Calculated properties

HISS predicts that an O vacancy near the interface of orthorhombic HfO2(100) on amorphous SiO2 (4.4 Å into the amorphous SiO2 from interface 1, at a site bonded to 2 Si) (remark: one site in one model; not converged with the cell's size; the same calculation in HSE06 missed its lab check) has a trap energy above the o-HfO2 valence band maximum, +2/0 transition of 4.96 eV.